Simulation summary

crystal, symmetry, theory, result
NiAl2Cr3S8, "R3m, rhombohedral", HSE06, calculated E_g^dir 1.77 eV
CsInGa2I8, "R-3, rhombohedral", r2SCAN+rVV10, calculated smallest direct gap including spin–orbit coupling (SOC) 2.51 eV